Calculated properties

1. Ti2Pt3Pd3 (P63/mmc), neutral Pt-on-Pd antisite, 48-atom cell, from the pure elements: r2SCAN+D3(BJ) formation energy -0.26 eV
2. EuZnSbF (101) surface (P4/nmm), 7.7-Å-thick slab: GGA-PBEsol mean NN distance 2.528 Å, vertical distance between the film's topmost and bottommost nuclei 7.469 Å, minimum interatomic distance 2.356 Å
3. Sr2TiPtO6 (100) surface (I4/m), 5.5-Å-thick slab: HSE mean NN distance 1.962 Å, vertical distance between the film's topmost and bottommost nuclei 5.003 Å, minimum interatomic distance 1.727 Å
4. CoCrO4 (110) surface (Cmcm), 8.9-Å-thick slab: HSE maximum local spin moment 2.717 μB
5. BaMg2Au (Cmcm): DFT-LDA (remark: doubtful: it includes the strain energy of another functional's geometry) heat of formation -0.47 eV per atom
6. Ti2Co7 (Fmmm): EAM (force field) (remark: without LO-TO splitting) ω_max(Γ) 430 cm⁻¹
7. NbOBrI2 (C2/m), point defect V_{Br}×, supercell of 30 atoms: TASK (remark: doubtful: differences from other cells or methods may come from unequal k-meshes, smearings or other settings) maximum local spin moment 0.704 μB
8. In3B2As4Sb (P1), point defect S_{As} (site 2 of 4), substitution level 1/16: PET-OMat-S (machine-learned potential) ΔE_sub -0.70 eV
9. kononovite (NaMgSO4F), point defect V_{F}×, 32-atom supercell, referenced to the pure elements: LAK (remark: doubtful: it includes the strain energy of another functional's geometry) formation energy 7.27 eV
10. Y3Ag2In (101) surface (P4/mmm), 10.3-Å-thick slab: HSE calculated band-gap energy 0.00 eV
11. MgMnF4 (C2/c), (001) surface, 7.3 Å film: HSE maximum local spin moment 4.358 μB
12. KCu3Se2 (C2/m), point defect Ni_{Cu} (9-fold site), substitution level 1/18: HSE (remark: doubtful: it includes the strain energy of another functional's geometry) ΔE_sub -0.04 eV